r²SCAN gives blue gold (AuIn2) (under biaxial strain of +1% in the (111) plane) a lowest zone-centre optic mode frequency (negative when imaginary) of 112.0 cm⁻¹, a phonon-limited basal-plane resistivity at 300 K of 8.201 micro-ohm cm, a 300 K lattice-scattering resistivity along c of 8.440 micro-ohm cm, a dimensionless electron–phonon coupling λ_el-ph of 0.428 and an average distance an electron travels between collisions at 300 K of 14.47 nm. When unstrained AuIn2 (Fm-3m) is measured, the resistivity is 6.3 μΩ cm (273 K).
MEAM (force field) gives Ti (P6/mmm) (pressure: 8 GPa) a lowest zone-centre optic mode frequency (negative when imaginary) of 61.73 cm⁻¹.